At the r2SCAN+rVV10 level, the (010) surface of NdSBr in P21/c (ending in S over Br, from the bulk band edges) (remark: 4f levels left out) shows a VBM depth below vacuum of 6.9 eV.
At the HSE level, the AgCrF7 (001) surface in Pnma, no. 62 (top layer 2 F (out of CrF2), then F, Cr (out of CrF2), F, 2 F, F, Ag, Ag, F, 2 F, F, CrF2, F, F and CrF2, from the bulk band edges) shows a VBM depth below vacuum of 10.4 eV.
At the r2SCAN+rVV10 level, the BaIn2P2 (10-11) surface in P6_3/mmc, no. 194 (top layer a half-occupied layer of BaIn2, then In, from the bulk band edges) shows a VBM depth below vacuum of 2.4 eV.
At the r²SCAN level, the Ti2FeNiSb2 (10-11) surface in R3m, no. 160 (top layer Fe, then Ti, from the bulk band edges) shows a VBM depth below vacuum of 3.8 eV.